Calculated properties

When Na3CrSiO7C (P2_1/m) is calculated with r²SCAN+U, the n-type DOS effective mass is 17 m_e, the effective density of states in the conduction band at 300 K is 1.8e+21 per cm³, the splitting between the lowest CB and the next like-spin CB is 0.04 eV, the hole effective mass is 40 m_e, the m*_DOS,h is 17 m_e and the VB effective density of states at 300 K is 1.7e+21 per cm³. When BiY6O12 (R-3) is calculated with r²SCAN, the n-type DOS effective mass is 7.0 m_e, the effective density of states in the conduction band at 300 K is 4.7e+20 per cm³, the splitting between the lowest CB and the next like-spin CB is 2.16 eV, the hole effective mass is 4.3 m_e, the m*_DOS,h is 4.1 m_e and the VB effective density of states at 300 K is 2.1e+20 per cm³. When TiCuF6 (C2/c) is calculated with r²SCAN, the n-type DOS effective mass is 13 m_e, the effective density of states in the conduction band at 300 K is 1.2e+21 per cm³, the splitting between the lowest CB and the next like-spin CB is 1.45 eV, the hole effective mass is 31 m_e, the m*_DOS,h is 20 m_e and the VB effective density of states at 300 K is 2.3e+21 per cm³. We ran r²SCAN on orthorhombic TiSm2O5 and found that its n-type DOS effective mass is 4.9 m_e, its effective density of states in the conduction band at 300 K is 2.8e+20 per cm³, its energy offset of the second conduction band from the first is 0.00 eV, its hole effective mass is 2.4 m_e, its m*_DOS,h is 7.4 m_e and its VB effective density of states at 300 K is 5.1e+20 per cm³. When CaCO3 (P321) is calculated with r²SCAN, the n-type DOS effective mass is 2.0 m_e, the effective density of states in the conduction band at 300 K is 7e+19 per cm³, the energy offset of the second conduction band from the first is 0.12 eV, the hole effective mass is 3.6 m_e, the m*_DOS,h is 9.1 m_e and the VB effective density of states at 300 K is 6.8e+20 per cm³. We ran r²SCAN on PtLa3K3O8 (R-3m) and found that its n-type DOS effective mass is 2.2 m_e, its effective density of states in the conduction band at 300 K is 8e+19 per cm³, its energy offset of the second conduction band from the first is 0.60 eV, its hole effective mass is 2.4 m_e, its m*_DOS,h is 8.6 m_e and its VB effective density of states at 300 K is 6.4e+20 per cm³. When YbReO3 (Pnma) is calculated with r²SCAN, the n-type DOS effective mass is 1.7 m_e, the effective density of states in the conduction band at 300 K is 5.7e+19 per cm³, the splitting between the lowest CB and the next like-spin CB is 0.12 eV, the m*_DOS,h is 40 m_e, the VB effective density of states at 300 K is 6.4e+21 per cm³ and the energy separation to the next valence band of the same spin is 0.00 eV. We ran r²SCAN+rVV10 on Pu2CaBr6 (C2/m) and found that its n-type DOS effective mass is 0.51 m_e, its effective density of states in the conduction band at 300 K is 9.3e+18 per cm³, its splitting between the lowest CB and the next like-spin CB is 0.08 eV, its E_CBM(opposite spin) − E_CBM is 0.74 eV, its hole effective mass is 24 m_e and its m*_DOS,h is 16 m_e. We ran r²SCAN+rVV10 on RbSb2Se4 (P-1) and found that its n-type DOS effective mass is 1.3 m_e, its effective density of states in the conduction band at 300 K is 3.9e+19 per cm³, its energy offset of the second conduction band from the first is 0.14 eV, its hole effective mass is 0.96 m_e, its m*_DOS,h is 1.5 m_e and its VB effective density of states at 300 K is 4.6e+19 per cm³. We ran r²SCAN+rVV10 on In3CuSe5 (P1) and found that its n-type DOS effective mass is 0.10 m_e, its effective density of states in the conduction band at 300 K is 8.4e+17 per cm³, its energy offset of the second conduction band from the first is 2.40 eV, its hole effective mass is 0.83 m_e, its m*_DOS,h is 1.3 m_e and its VB effective density of states at 300 K is 3.7e+19 per cm³. We ran r²SCAN+rVV10 on HAsO3 (P2_1/c) and found that its n-type DOS effective mass is 0.53 m_e, its effective density of states in the conduction band at 300 K is 9.8e+18 per cm³, its energy offset of the second conduction band from the first is 1.33 eV, its hole effective mass is 7.4 m_e, its m*_DOS,h is 11 m_e and its VB effective density of states at 300 K is 9.6e+20 per cm³. When InCaCsO3 (Cmcm) is calculated with r²SCAN, the n-type DOS effective mass is 0.40 m_e, the effective density of states in the conduction band at 300 K is 6.4e+18 per cm³, the energy offset of the second conduction band from the first is 2.21 eV, the hole effective mass is 1.7 m_e, the m*_DOS,h is 7.2 m_e and the VB effective density of states at 300 K is 4.9e+20 per cm³. When InRb4AsCl12 (P4/mmm) is calculated with r²SCAN+rVV10, the n-type DOS effective mass is 0.96 m_e, the effective density of states in the conduction band at 300 K is 2.4e+19 per cm³, the energy offset of the second conduction band from the first is 3.64 eV, the hole effective mass is 2.0 m_e, the m*_DOS,h is 3.2 m_e and the VB effective density of states at 300 K is 1.5e+20 per cm³. We ran r²SCAN+rVV10 on Hg4GeS6 (Cc) and found that its n-type DOS effective mass is 0.11 m_e, its effective density of states in the conduction band at 300 K is 9.6e+17 per cm³, its energy offset of the second conduction band from the first is 1.47 eV, its hole effective mass is 0.79 m_e, its m*_DOS,h is 1.1 m_e and its VB effective density of states at 300 K is 2.7e+19 per cm³. When Ba2PdO6H6 (P2_1/c) is calculated with r²SCAN, the n-type DOS effective mass is 9.7 m_e, the effective density of states in the conduction band at 300 K is 7.6e+20 per cm³, the energy offset of the second conduction band from the first is 0.00 eV, the hole effective mass is 27 m_e, the m*_DOS,h is 24 m_e and the VB effective density of states at 300 K is 3e+21 per cm³. We ran r²SCAN+rVV10 on C20H16 (P-1) and found that its n-type DOS effective mass is 9.3 m_e, its effective density of states in the conduction band at 300 K is 7.2e+20 per cm³, its energy offset of the second conduction band from the first is 0.07 eV, its hole effective mass is 3.8 m_e, its m*_DOS,h is 5.4 m_e and its VB effective density of states at 300 K is 3.2e+20 per cm³. When C11H13FN2O5 (P-1) is calculated with r²SCAN+rVV10, the n-type DOS effective mass is 8.7 m_e, the effective density of states in the conduction band at 300 K is 6.5e+20 per cm³, the energy offset of the second conduction band from the first is 0.32 eV, the hole effective mass is 13 m_e, the m*_DOS,h is 8.1 m_e and the VB effective density of states at 300 K is 5.8e+20 per cm³. When OsBaNa2O5 (Immm) is calculated with r²SCAN, the n-type DOS effective mass is 1.3 m_e, the effective density of states in the conduction band at 300 K is 3.6e+19 per cm³, the splitting between the lowest CB and the next like-spin CB is 0.67 eV, the hole effective mass is 4.9 m_e, the m*_DOS,h is 6.2 m_e and the VB effective density of states at 300 K is 3.8e+20 per cm³. When C6H6ONBr (P2_1) is calculated with r²SCAN+rVV10, the n-type DOS effective mass is 13 m_e, the effective density of states in the conduction band at 300 K is 1.2e+21 per cm³, the energy offset of the second conduction band from the first is 0.00 eV, the hole effective mass is 3.0 m_e, the m*_DOS,h is 6.5 m_e and the VB effective density of states at 300 K is 4.2e+20 per cm³. We ran r²SCAN on CdLiPO4 (Pnma) and found that its n-type DOS effective mass is 0.47 m_e, its effective density of states in the conduction band at 300 K is 8.1e+18 per cm³, its energy offset of the second conduction band from the first is 1.32 eV, its hole effective mass is 3.2 m_e, its m*_DOS,h is 7.1 m_e and its VB effective density of states at 300 K is 4.8e+20 per cm³. When Bi2BeK4 (R-3m) is calculated with r²SCAN+rVV10, the n-type DOS effective mass is 0.23 m_e, the effective density of states in the conduction band at 300 K is 2.7e+18 per cm³, the energy offset of the second conduction band from the first is 1.78 eV, the hole effective mass is 3.9 m_e, the m*_DOS,h is 12 m_e and the VB effective density of states at 300 K is 1e+21 per cm³. We ran r²SCAN on Zr2NiRuSb2 (I-42d) and found that its n-type DOS effective mass is 1.2 m_e, its effective density of states in the conduction band at 300 K is 3.5e+19 per cm³, its energy offset of the second conduction band from the first is 0.00 eV, its hole effective mass is 0.75 m_e, its m*_DOS,h is 0.69 m_e and its VB effective density of states at 300 K is 1.4e+19 per cm³. We ran r²SCAN+U on hematophanite (Fe3Pb4O8Cl) and found that its n-type DOS effective mass is 2.4 m_e, its effective density of states in the conduction band at 300 K is 9.5e+19 per cm³, its splitting between the lowest CB and the next like-spin CB is 0.00 eV, its hole effective mass is 1.0 m_e, its m*_DOS,h is 2.4 m_e and its VB effective density of states at 300 K is 9.4e+19 per cm³. We ran r²SCAN on NbZnLaBaO6 (P1) and found that its n-type DOS effective mass is 6.7 m_e, its effective density of states in the conduction band at 300 K is 4.4e+20 per cm³, its energy offset of the second conduction band from the first is 0.11 eV, its hole effective mass is 1.1 m_e, its m*_DOS,h is 2.6 m_e and its VB effective density of states at 300 K is 1.1e+20 per cm³. When TiCu2SrS4 (I222) is calculated with r²SCAN, the n-type DOS effective mass is 2.0 m_e, the effective density of states in the conduction band at 300 K is 7.1e+19 per cm³, the energy offset of the second conduction band from the first is 0.07 eV, the hole effective mass is 0.45 m_e, the m*_DOS,h is 0.50 m_e and the VB effective density of states at 300 K is 8.8e+18 per cm³. We ran r²SCAN on YSr2SbO6 (P2_1/c) and found that its n-type DOS effective mass is 0.45 m_e, its effective density of states in the conduction band at 300 K is 7.6e+18 per cm³, its energy offset of the second conduction band from the first is 0.10 eV, its hole effective mass is 7.7 m_e, its m*_DOS,h is 15 m_e and its VB effective density of states at 300 K is 1.4e+21 per cm³. We ran r²SCAN+rVV10 on C6H9N3OS (P21/c) and found that its n-type DOS effective mass is 3.5 m_e, its effective density of states in the conduction band at 300 K is 1.7e+20 per cm³, its energy offset of the second conduction band from the first is 0.00 eV, its hole effective mass is 16 m_e, its m*_DOS,h is 11 m_e and its VB effective density of states at 300 K is 9.4e+20 per cm³. We ran r²SCAN+U on NbFeNiO4F2 (Pm) and found that its n-type DOS effective mass is 13 m_e, its effective density of states in the conduction band at 300 K is 1.1e+21 per cm³, its splitting between the lowest CB and the next like-spin CB is 0.01 eV, its hole effective mass is 14 m_e, its m*_DOS,h is 11 m_e and its VB effective density of states at 300 K is 9e+20 per cm³. When U2SrRb2O7 (I4/mmm) is calculated with r²SCAN+U, the n-type DOS effective mass is 12 m_e, the effective density of states in the conduction band at 300 K is 1.1e+21 per cm³, the splitting between the lowest CB and the next like-spin CB is 0.00 eV, the m*_DOS,h is 37 m_e, the VB effective density of states at 300 K is 5.7e+21 per cm³ and the energy separation to the next valence band of the same spin is 0.00 eV. We ran r²SCAN+U on CrAlMgO4 spinel (Imma) and found that its n-type DOS effective mass is 1.9 m_e, its effective density of states in the conduction band at 300 K is 6.4e+19 per cm³, its splitting between the lowest CB and the next like-spin CB is 0.00 eV, its hole effective mass is 3.5 m_e, its m*_DOS,h is 7.3 m_e and its VB effective density of states at 300 K is 4.9e+20 per cm³. When PuTlTeO6 (C2/m) is calculated with r²SCAN, the n-type DOS effective mass is 5.1 m_e, the effective density of states in the conduction band at 300 K is 2.9e+20 per cm³, the splitting between the lowest CB and the next like-spin CB is 0.27 eV, the hole effective mass is 3.8 m_e, the m*_DOS,h is 4.6 m_e and the VB effective density of states at 300 K is 2.4e+20 per cm³. When GdYO2Se (P3m1) is calculated with r²SCAN, the n-type DOS effective mass is 1.5 m_e, the effective density of states in the conduction band at 300 K is 4.4e+19 per cm³, the splitting between the lowest CB and the next like-spin CB is 0.37 eV, the hole effective mass is 0.85 m_e, the m*_DOS,h is 2.1 m_e and the VB effective density of states at 300 K is 7.8e+19 per cm³.